Computed values

compound	space group	system	functional	remark	result
Sr4PbSe5	I4/m	Pb_Sr (q = 0) center, 30-atom cell, μ_i = μ_i(pure element)	SevenNet-0+D3(BJ) (machine-learned potential)	-	ΔE_f 3.15 eV
L12 VCo3	-	Pt_Co center, 1 out of 24	LDA	-	density of states within about 0.4 eV of the Fermi energy 1.027 states/eV per atom
Ba2Ru2AsPF2	Imma	-	r2SCAN	-	volume 20.0 Å^3/atom
Ba2TiSe4	I4/mmm	-	v2-sregTM	-	density of states within about 0.2 eV of the Fermi energy 0.084 states/eV per atom
Ca5NbN4F2	Amm2	V_Ca (q = 0) center (4-fold site), 36-atom cell, μ_i = μ_i(pure element)	r²SCAN+SOC	doubtful: it includes the strain energy of another functional's geometry	ΔE_f 0.72 eV
Ba5Ag3	P63/mcm	La_Ba center (14-fold site), 1 out of 20	AM05	-	density of states within about 0.4 eV of the Fermi energy 0.920 states/eV per atom
TaWS3Se	-	N_S center (site 1 of 3) in a sheet, 1 out of 18	HSE06	doubtful	work function Φ 5.75 eV
ordered Mg0.5Hg0.5S(11-20) slab	R-3m	3.9-Å-thick slab	WC	-	E_vac − E_VBM 5.98 eV
BaCu2P2	Cmme	-	r2SCAN	-	density of states within about 0.4 eV of the Fermi energy 0.352 states/eV per atom
Na5MoNO4	Cmcm	C_N center, 1 out of 4	RS-DDH	-	total spin moment m_s of the cell 1 μ_B
ordered Sn0.2Ge0.8S0.4Te0.6(11-20) slab	R3m	8.1-Å-thick slab	HSE06	-	E_vac − E_VBM 5.12 eV
YPd7	Fm-3m	neutral H interstitial, 32-atom cell	r2SCAN	-	maximum host-atom displacement 0.019 Å